the reaction H2O* → OH* + H* on Rh(111) precovered with 3.0 PF3 per nm², 1.01 nm² cell by harmonic transition-state theory on r2SCAN+rVV10//rev-vdW-DF2 (remark: the same calculation in rev-vdW-DF2 missed its lab check on clean surfaces' barriers; the slab's lower magnetic state isn't used) → base-10 logarithm of the forward reaction rate constant in s⁻¹ at 200 °C 3.4, base-10 logarithm of the forward reaction rate constant in s⁻¹ at 300 °C 5.0, base-10 logarithm of the forward reaction rate constant in s⁻¹ at 400 °C 6.1, log10 of the reverse rate constant in s⁻¹ at 300 °C, per site at unit coverages 3.9, common logarithm of the reaction probability per surface collision from the gas phase at 300 °C, layer blocking not included -4.4
the reaction Al(CH3CH(CH2)CH3)2(MeCp)* → Al(CH3CH(CH2)CH3)2* + (MeCp)* on Al-terminated D023-ZrAl3(110) by harmonic transition-state theory on rev-vdW-DF2 (remark: this method missed its lab check on barriers) → base-10 logarithm of the forward reaction rate constant in s⁻¹ at 200 °C 12.0, base-10 logarithm of the forward reaction rate constant in s⁻¹ at 300 °C 12.3, base-10 logarithm of the forward reaction rate constant in s⁻¹ at 400 °C 12.5, log10 of the reverse rate constant in s⁻¹ at 300 °C, per site at unit coverages 4.8, log10 of the probability of reaction per surface impingement from the gas at 300 °C 0.0
reaction Ti(CH3CH(CH3)O)* → Ti(CH3CH(CH2)O)* + H* on Si/Ti-terminated Ti5Si3(0001) by harmonic transition-state theory on RPBE//rev-vdW-DF2 (remark: the program warned about an electronic state) → base-10 logarithm of the forward reaction rate constant in s⁻¹ at 200 °C 4.1, base-10 logarithm of the forward reaction rate constant in s⁻¹ at 300 °C 5.5, base-10 logarithm of the forward reaction rate constant in s⁻¹ at 400 °C 6.6, log10 of the reverse rate constant in s⁻¹ at 300 °C, per site at unit coverages -3.5
the reaction (Cp)* → cyclo[CCHCHCHCH]* + H* on Al-terminated NiAl(100) by harmonic transition-state theory on RPBE//rev-vdW-DF2 (remark: a much lower path may exist) → base-10 logarithm of the forward reaction rate constant in s⁻¹ at 200 °C -3.2, base-10 logarithm of the forward reaction rate constant in s⁻¹ at 300 °C -0.4, base-10 logarithm of the forward reaction rate constant in s⁻¹ at 400 °C 1.7, log10 of the reverse rate constant in s⁻¹ at 300 °C, per site at unit coverages 0.1
the reaction Ru(Me-amd)2(CO)2* → Ru(Me-amd)2(CO)* + CO* on Ru(10-15) precovered with 5.9 Al per nm², 1.69 nm² cell, Me-amd: N,N'-dimethylacetamidinate by harmonic transition-state theory on rev-vdW-DF2 (remark: this method missed its lab check on clean surfaces' barriers; only an estimate, as no saddle converged; may be too fast, as any rise to the separated fragments isn't counted; further bonds break past the saddle) → base-10 logarithm of the forward reaction rate constant in s⁻¹ at 200 °C 9.4, base-10 logarithm of the forward reaction rate constant in s⁻¹ at 300 °C 10.2, base-10 logarithm of the forward reaction rate constant in s⁻¹ at 400 °C 10.7, log10 of the probability of reaction per surface impingement from the gas at 300 °C 0.0
the reaction CH3CHCH3* → CH3CCH3* + H* on Al/Cu-terminated η2-CuAl(001) (axes b < c < a) by harmonic transition-state theory on r2SCAN+rVV10//rev-vdW-DF2 (remark: the same calculation in rev-vdW-DF2 missed its lab check on barriers) → base-10 logarithm of the forward reaction rate constant in s⁻¹ at 200 °C -2.3, base-10 logarithm of the forward reaction rate constant in s⁻¹ at 300 °C 0.4, base-10 logarithm of the forward reaction rate constant in s⁻¹ at 400 °C 2.4, log10 of the reverse rate constant in s⁻¹ at 300 °C, per site at unit coverages 7.5
reaction Hf(CH3)(NH3)Cp2* → Hf(CH3)(NH2)Cp2* + H* on Hf/N-terminated HfN(100) by harmonic transition-state theory on optB88-vdW//rev-vdW-DF2 (remark: the same calculation in rev-vdW-DF2 missed its lab check on barriers) → base-10 logarithm of the forward reaction rate constant in s⁻¹ at 200 °C 9.0, base-10 logarithm of the forward reaction rate constant in s⁻¹ at 300 °C 9.8, base-10 logarithm of the forward reaction rate constant in s⁻¹ at 400 °C 10.3, log10 of the reverse rate constant in s⁻¹ at 300 °C, per site at unit coverages -11.1
CH3CH(CH3)OH* decomposition to CH3C(CH3)OH* + H* over Mo(110) in the presence of coadsorbed ethylcyclopentadienyl (EtCp) at 2.3 nm⁻², 1.75 nm² of surface per periodic cell by harmonic transition-state theory on rev-vdW-DF2 (remark: this method missed its lab check on clean surfaces' barriers; may be too fast, as any rise to the separated fragments isn't counted) → base-10 logarithm of the forward reaction rate constant in s⁻¹ at 200 °C 0.8, base-10 logarithm of the forward reaction rate constant in s⁻¹ at 300 °C 2.9, base-10 logarithm of the forward reaction rate constant in s⁻¹ at 400 °C 4.3, common logarithm of the reaction probability per surface collision from the gas phase at 300 °C, layer blocking not included -9.6
reaction Al(CH3)2Cl* → Al(CH3)Cl* + CH3* on Al/Cu-terminated θ-CuAl2(101) by harmonic transition-state theory on RPBE//rev-vdW-DF2 → base-10 logarithm of the forward reaction rate constant in s⁻¹ at 200 °C 7.3, base-10 logarithm of the forward reaction rate constant in s⁻¹ at 300 °C 8.2, base-10 logarithm of the forward reaction rate constant in s⁻¹ at 400 °C 8.8, log10 of the reverse rate constant in s⁻¹ at 300 °C, per site at unit coverages 8.1, log10 of the probability of reaction per surface impingement from the gas at 300 °C -5.1
reaction Si3H8* + Cl* → SiH3SiH2SiH2* + HCl* on Si-terminated CoSi2(111) precovered with 9.0 Cl per nm², 1.12 nm² of surface per periodic cell by harmonic transition-state theory on optB88-vdW//rev-vdW-DF2 (remark: the same calculation in rev-vdW-DF2 missed its lab check on clean surfaces' barriers; the surface itself rearranges; the layer rearranges into a higher form than its reference, and a lower one may exist; the barrier may be too high, as the path starts above the reactants' lowest state; may include a further rebuilding of the surface; a lower path may have been missed; only an estimate, as no saddle converged) → lg(kf/s⁻¹) at 200 °C, site-normalised, unit coverages -29.2, lg(kf/s⁻¹) at 300 °C, site-normalised, unit coverages -22.1, lg(kf/s⁻¹) at 400 °C, site-normalised, unit coverages -17.2, log10 of the reverse rate constant in s⁻¹ at 300 °C, per site at unit coverages -14.5
decomposition of adsorbed CCCHCHCHCO to adsorbed CHCHCHCC and adsorbed CO on the Ir(100) surface by harmonic transition-state theory on RPBE//rev-vdW-DF2 → base-10 logarithm of the forward reaction rate constant in s⁻¹ at 200 °C 13.0, base-10 logarithm of the forward reaction rate constant in s⁻¹ at 300 °C 13.1, base-10 logarithm of the forward reaction rate constant in s⁻¹ at 400 °C 13.1, log10 of the reverse rate constant in s⁻¹ at 300 °C, per site at unit coverages -0.7
dissociation of SiH3N(CH3)2* into SiH2N(CH3)2* and H* on the Si-terminated (112) surface of tetragonal MoSi2 precovered with 16.9 Si/nm², 1.24 nm² of surface per periodic cell by harmonic transition-state theory on rev-vdW-DF2 (remark: this method missed its lab check on clean surfaces' barriers; the surface itself rearranges; the layer has a lower arrangement that the search missed; the layer rearranges into a lower form than its reference; may be too fast, as any rise to the separated fragments isn't counted) → base-10 logarithm of the forward reaction rate constant in s⁻¹ at 200 °C 2.0, base-10 logarithm of the forward reaction rate constant in s⁻¹ at 300 °C 3.7, base-10 logarithm of the forward reaction rate constant in s⁻¹ at 400 °C 4.9
reaction AlI3* → AlI2* + I* on Al-terminated Al3Ti(110) precovered with 3.6 N(CH3)2 per nm², 1.4 nm² of surface per periodic cell by harmonic transition-state theory on optB88-vdW//rev-vdW-DF2 (remark: the same calculation in rev-vdW-DF2 missed its lab check on clean surfaces' barriers; the layer rearranges into a higher form than its reference, and a lower one may exist; the barrier may be too high, as the path starts above the reactants' lowest state; the saddle has no imaginary mode on a rigid slab; may be too fast, as any rise to the separated fragments isn't counted) → base-10 logarithm of the forward reaction rate constant in s⁻¹ at 200 °C 0.3, base-10 logarithm of the forward reaction rate constant in s⁻¹ at 300 °C 2.3, base-10 logarithm of the forward reaction rate constant in s⁻¹ at 400 °C 3.7
dissociation of adsorbed C2H4 into 2 adsorbed CH2 on the Al-terminated Ni2Al3(10-11) surface by harmonic transition-state theory on r2SCAN+rVV10//rev-vdW-DF2 (remark: the same calculation in rev-vdW-DF2 missed its lab check on barriers) → base-10 logarithm of the forward reaction rate constant in s⁻¹ at 200 °C -5.0, base-10 logarithm of the forward reaction rate constant in s⁻¹ at 300 °C -1.8, base-10 logarithm of the forward reaction rate constant in s⁻¹ at 400 °C 0.4, log10 of the reverse rate constant in s⁻¹ at 300 °C, per site at unit coverages -4.6, log10 of the probability of reaction per surface impingement from the gas at 300 °C -3.2
the reaction O2* → 2 O* on Si-terminated ZrSi2(021) (axes c < a < b) by harmonic transition-state theory on RPBE//rev-vdW-DF2 (remark: it probably has a faster way to split; the saddle is mainly another motion than the bond's breaking) → base-10 logarithm of the forward reaction rate constant in s⁻¹ at 200 °C 11.8, base-10 logarithm of the forward reaction rate constant in s⁻¹ at 300 °C 12.0, base-10 logarithm of the forward reaction rate constant in s⁻¹ at 400 °C 12.1, log10 of the reverse rate constant in s⁻¹ at 300 °C, per site at unit coverages -28.2, log10 of the probability of reaction per surface impingement from the gas at 300 °C 0.0
AlH(CH3)2* → Al(CH3)2* + H* on Al-terminated RuAl(100) with 3.1 Cp nm⁻² preadsorbed, 1.61 nm² of surface per periodic cell by harmonic transition-state theory on RPBE//rev-vdW-DF2 (remark: an adsorbed state may be short-lived) → base-10 logarithm of the forward reaction rate constant in s⁻¹ at 200 °C 0.4, base-10 logarithm of the forward reaction rate constant in s⁻¹ at 300 °C 2.4, base-10 logarithm of the forward reaction rate constant in s⁻¹ at 400 °C 3.8, log10 of the reverse rate constant in s⁻¹ at 300 °C, per site at unit coverages 1.2